At the r2SCAN level, Fe on the Al site (FeAl) in zincblende AlP (neutral charge state, spin magnetic moment 5 μB) shows a distance from Fe to P (the 4 nearest P) of 2.35 Å and a stretching force constant between Fe and P (the 4 nearest P) of 5.6 eV/Å².